DFT results

When C on Si's site next to Mg on Si's site in 4H-SiC [P63mc] (4H polytype, charge 0, spin 1, on the hexagonal site of Si and the quasi-cubic site of Si, about C1 symmetry, nucleus: C with 3 Si at 1.85 Å and 1 Mg at 2.17 Å, 3.15 Å from the atom with the most spin) is calculated with r2SCAN on HSE06 geometries (remark: the ground state is unsure), the local spin population from Voronoi analysis is 0.416 electrons.